DFT results

Crystal, Space group, Case, Functional, Electron affinity χ [eV]
Cu2InAlO4(0 1 0), #12, t_film = 4.5 Å, DFT (LDA), 4.5
Zn2GeS4, I-42m, "(101) surface, 14.0 Å film", DFT (LDA), 4.0